First-principles data

In3GaP3As [Cm], -1.2% biaxial strain in the (001) plane / PBEsol (remark: without LO-TO splitting) / highest Γ-point phonon frequency 356 1/cm
AgCuSc₂Se₄ [I-42m], ε = +1.5% along [001], all other strain components zero / r²SCAN (remark: without LO-TO splitting) / highest Γ-point phonon frequency 269 1/cm
K₃ZnF₆ [P-1] / PBEsol (remark: without LO-TO splitting) / highest Γ-point phonon frequency 440 1/cm
chalcopyrite AuInTe₂ / r²SCAN (remark: without LO-TO splitting) / highest Γ-point phonon frequency 164 1/cm
Sr2Au2ZnSi5 [Amm2], +1% uniaxial strain along [100] / MACE-MPA-0 (machine-learned potential) (remark: without LO-TO splitting) / highest Γ-point phonon frequency 323 1/cm
Mg₂Hg₃Se₃Te₂ [R3m], -3% (0001) biaxial strain / r²SCAN (remark: without LO-TO splitting) / highest Γ-point phonon frequency 320 1/cm
TiNbNi₂Zn₂ [P-3m1], ε = +2% along [1-100], all other strain components zero / r²SCAN (remark: without LO-TO splitting) / highest Γ-point phonon frequency 316 1/cm
SnAs₃ [Pmm2] / r²SCAN (remark: without LO-TO splitting) / highest Γ-point phonon frequency 228 1/cm
W3Zn2CdGe6 [Fmmm] / PET-OMAD-S (machine-learned potential) (remark: without LO-TO splitting) / highest Γ-point phonon frequency 226 1/cm
La₂Ag₂O₅ [C2/m], -1.5% (100) biaxial strain / SevenNet-l3i5 (machine-learned potential) (remark: without LO-TO splitting) / highest Γ-point phonon frequency 542 1/cm
ZnCdSn₂P₃As [P1], +2% (001) biaxial strain / HSE06 (remark: without LO-TO splitting) / highest Γ-point phonon frequency 343 1/cm
BaLaAgS₃ [Cmcm], ε = +3% along [001], all other strain components zero / r²SCAN (remark: without LO-TO splitting) / highest Γ-point phonon frequency 261 1/cm
SiGe₄C [P3m1], under an applied pressure of 6 GPa / GFN1-xTB (tight binding) (remark: without LO-TO splitting) / highest Γ-point phonon frequency 561 1/cm
L12 CrNi3 [Pm-3m] / rVV10 (remark: without LO-TO splitting) / highest Γ-point phonon frequency 276 1/cm
Mo2Fe [P-3m1], at 2.5 GPa / SevenNet-l3i5 (machine-learned potential) (remark: without LO-TO splitting) / highest Γ-point phonon frequency 285 1/cm
NbAsS [Immm], ε = +3% along [001], all other strain components zero / r²SCAN (remark: without LO-TO splitting) / highest Γ-point phonon frequency 302 1/cm
HgBe₄S₅ [I-4m2], ε = -3% along [110], all other strain components zero / PBEsol (remark: without LO-TO splitting) / highest Γ-point phonon frequency 656 1/cm
V₅Mo₂ [R-3m], same cell size and shape as Nb₅Mo₂ / r²SCAN (remark: without LO-TO splitting) / highest Γ-point phonon frequency 201 1/cm
La₂Rh₄NiPdB₂ [I4/mmm], -3% uniaxial deformation along [001] / MACE-MPA-0 (machine-learned potential) (remark: without LO-TO splitting) / highest Γ-point phonon frequency 583 1/cm
NaAgCdSnS₄ [I-4], same cell size and shape as NaAgZnSnS₄ / r²SCAN (remark: without LO-TO splitting) / highest Γ-point phonon frequency 375 1/cm
Y₂ScInN₄ [P4/mmm], +3% (001) biaxial strain / MACE-MPA-0 (machine-learned potential) (remark: without LO-TO splitting) / highest Γ-point phonon frequency 485 1/cm
CuAlSTe [Cc], +3% biaxial strain parallel to (001), zero out-of-plane strain / PBEsol (remark: without LO-TO splitting) / highest Γ-point phonon frequency 376 1/cm
TiTaW₂ [F-43m] / BEEF-vdW (remark: without LO-TO splitting) / highest Γ-point phonon frequency 260 1/cm
PtSiS₃ [C2/m] / rVV10 (remark: without LO-TO splitting) / highest Γ-point phonon frequency 534 1/cm